Calculated properties

a-In–Ga–Zn–O with cation ratio In:Ga:Zn = 4:2:3, Zn atom (bonded to 4 O; 2.64 Å from the defect) at interstitial H (charge +1; as a hydroxyl; nearest metals Zn at 2.4 Å, Zn at 2.5 Å, Zn at 2.6 Å, In at 2.8 Å and In at 3.6 Å) by r²SCAN (remark: such values missed their lab check; a learned potential made the glass; includes a lasting rearrangement of the glass) => quadrupole coupling C_Q of ⁶⁷Zn 18.1 MHz, field-gradient asymmetry η 0.40
a-In–Ga–Zn–O with cation ratio In:Ga:Zn = 1:3:2, Zn atom (with a share of the trapped electrons; neighbours O at 1.99, 2.08 and 2.16 Å; nearest metal Ga at 2.52 Å; 1.64 Å from the defect) at an O vacancy (charge 0; the missing O was bonded to 1 In, 1 Ga and 1 Zn; nearest metals Ga at 1.4 Å, Zn at 1.6 Å, In at 2.4 Å, Ga at 3.1 Å and In at 3.4 Å) by r²SCAN (remark: such values missed their lab check; a learned potential made the glass) => quadrupole coupling C_Q of ⁶⁷Zn -19.7 MHz, field-gradient asymmetry η 0.56
amorphous In-Ga-Zn oxide (In:Ga:Zn = 3:2:1), Zn atom (bonded to 4 O; 3.73 Å from the defect) at an O vacancy (charge 0; the missing O was bonded to 2 In, 1 Ga and 1 Zn; nearest metals Zn at 1.7 Å, Ga at 1.7 Å, In at 2.6 Å, In at 3.0 Å and In at 3.7 Å) by HSE06 on r2SCAN geometries (remark: such values missed their lab check; a learned potential made the glass) => quadrupole coupling C_Q of ⁶⁷Zn 35.5 MHz
amorphous In-Ga-Zn oxide (In:Ga:Zn = 1:1:2), Zn atom (with a share of the trapped electrons; neighbours O at 1.94, 1.96 and 2.16 Å; nearest metal Zn at 2.53 Å; 2.77 Å from the defect) at interstitial H (charge -1; as a hydroxyl; nearest metals Ga at 2.5 Å, Zn at 2.8 Å, In at 2.9 Å, Ga at 3.0 Å and Zn at 3.3 Å) by r²SCAN (remark: such values missed their lab check; a learned potential made the glass; metals trap two of the electrons, and in HSE06 such forms are almost never as stable as charge +1; includes a lasting rearrangement of the glass) => quadrupole coupling C_Q of ⁶⁷Zn 22.0 MHz, field-gradient asymmetry η 0.72
amorphous In-Ga-Zn oxide (In:Ga:Zn = 2:1:2), Zn atom (bonded to 4 O at 1.90 to 2.06 Å), defect-free, quenched sample 4 by r2SCAN with semicore states (remark: such values missed their lab check; a learned potential made the glass) => quadrupole coupling C_Q of ⁶⁷Zn 20.9 MHz
a-In–Ga–Zn–O with cation ratio In:Ga:Zn = 5:1:6, Zn atom (bonded to 4 O at 1.94 to 2.00 Å), defect-free, melt-quenched sample 4 by LAK on r2SCAN geometries (remark: such values missed their lab check; a learned potential made the glass) => quadrupole coupling C_Q of ⁶⁷Zn 22.9 MHz
a-In–Ga–Zn–O with cation ratio In:Ga:Zn = 1:1:4, Zn atom (bonded to 4 O; 2.63 Å from the defect) at interstitial H (charge -1; as a hydroxyl; nearest metals Zn at 2.5 Å, Zn at 2.5 Å, Zn at 2.5 Å, Zn at 2.6 Å and Zn at 3.1 Å) by LAK on r2SCAN geometries (remark: such values missed their lab check; a learned potential made the glass; metals trap two of the electrons, and in HSE06 such forms are almost never as stable as charge +1; the sign means little, as η is near 1) => quadrupole coupling C_Q of ⁶⁷Zn 20.7 MHz
a-InGaZnO4 (cooling rate 3 K/ps), Zn atom (bonded to 4 O; 3.77 Å from the defect) at interstitial H (charge -1; as H on metal; nearest metals Ga at 1.6 Å, In at 2.1 Å, Zn at 2.6 Å, Zn at 3.2 Å and Zn at 3.3 Å) by LAK on r2SCAN geometries (remark: such values missed their lab check; a learned potential made the glass; usually not the lowest form at this charge; includes a lasting rearrangement of the glass) => quadrupole coupling C_Q of ⁶⁷Zn 31.8 MHz
a-In–Ga–Zn–O with cation ratio In:Ga:Zn = 2:1:3, Zn atom (bonded to 4 O at 1.91 to 2.22 Å), defect-free, melt-quenched sample 2 by r²SCAN (remark: such values missed their lab check; a learned potential made the glass) => quadrupole coupling C_Q of ⁶⁷Zn 29.9 MHz, field-gradient asymmetry η 0.72
amorphous Ga-Zn oxide (Ga:Zn = 2:1), Zn atom (bonded to 5 O; 3.20 Å from the defect) at interstitial H (charge -1; as H on metal; nearest metals Ga at 1.6 Å, Ga at 2.1 Å, Ga at 2.9 Å, Zn at 3.1 Å and Zn at 3.2 Å) by LAK on r2SCAN geometries (remark: such values missed their lab check; a learned potential made the glass; usually not the lowest form at this charge; includes a lasting rearrangement of the glass) => quadrupole coupling C_Q of ⁶⁷Zn -13.3 MHz
amorphous In-Zn-O with In:Zn = 2:1, Zn atom (bonded to 4 O; 3.39 Å from the defect) at an O vacancy holding two H (charge +2; as one H on metal and a hydroxyl; the missing O was bonded to 2 In and 2 Zn; nearest metals In at 2.0 Å, Zn at 2.1 Å, In at 2.7 Å, Zn at 3.3 Å and Zn at 3.4 Å) by r²SCAN (remark: such values missed their lab check; a learned potential made the glass) => quadrupole coupling C_Q of ⁶⁷Zn 31.6 MHz, field-gradient asymmetry η 0.62
a-In–Ga–Zn–O with cation ratio In:Ga:Zn = 3:1:2, Zn atom (bonded to 4 O; 3.96 Å from the defect) at an O vacancy (charge 0; the missing O was bonded to 2 In, 1 Ga and 1 Zn; nearest metals Ga at 1.5 Å, In at 1.9 Å, Zn at 2.0 Å, In at 2.6 Å and Ga at 3.0 Å) by LAK on r2SCAN geometries (remark: such values missed their lab check; a learned potential made the glass) => quadrupole coupling C_Q of ⁶⁷Zn 13.4 MHz
amorphous Ga-Zn-O with Ga:Zn = 1:1, Zn atom (neighbours O at 1.93, 1.94, 1.96 and 2.33 Å; nearest metal Zn at 2.89 Å; 2.58 Å from the defect) at interstitial H (charge +1; as a hydroxyl; nearest metals Ga at 2.4 Å, Ga at 2.6 Å, Zn at 2.6 Å, Zn at 2.6 Å and Zn at 2.6 Å) by HSE06 on r2SCAN geometries (remark: such values missed their lab check; a learned potential made the glass; includes a lasting rearrangement of the glass) => quadrupole coupling C_Q of ⁶⁷Zn 40.6 MHz, field-gradient asymmetry η 0.36
amorphous In-Zn-O with In:Zn = 1:1, Zn atom (bonded to 4 O; 3.90 Å from the defect) at interstitial H (charge -1; as a hydroxyl; nearest metals Zn at 2.7 Å, In at 2.7 Å, In at 2.8 Å, Zn at 2.8 Å and In at 3.0 Å) by LAK on r2SCAN geometries (remark: such values missed their lab check; a learned potential made the glass; it may ionize in a larger cell; metals trap two of the electrons, and in HSE06 such forms are almost never as stable as charge +1; includes a lasting rearrangement of the glass) => quadrupole coupling C_Q of ⁶⁷Zn 24.4 MHz
amorphous In-Ga-Zn oxide (In:Ga:Zn = 1:3:6), Zn atom (bonded to 4 O; to 5 O without the defect; 2.31 Å from the defect) at an O vacancy (charge 0; the missing O was bonded to 2 Ga and 1 Zn; nearest metals Ga at 1.3 Å, Ga at 1.7 Å, Zn at 2.3 Å, Ga at 3.1 Å and Zn at 3.1 Å) by HSE06 on r2SCAN geometries (remark: such values missed their lab check; a learned potential made the glass) => quadrupole coupling C_Q of ⁶⁷Zn 23.1 MHz
amorphous In-Zn-O with In:Zn = 1:2, Zn atom (bonded to 5 O at 1.94 to 2.22 Å), defect-free, melt-quenched sample 1 by LAK on r2SCAN geometries (remark: such values missed their lab check; a learned potential made the glass) => quadrupole coupling C_Q of ⁶⁷Zn -29.5 MHz